Calculated properties

HSE06 gives the (0001) surface of Ta3Te4 (P63/m) (5.3 Å film) a density of states within about 0.2 eV of the Fermi level of 0.330 states/eV per atom.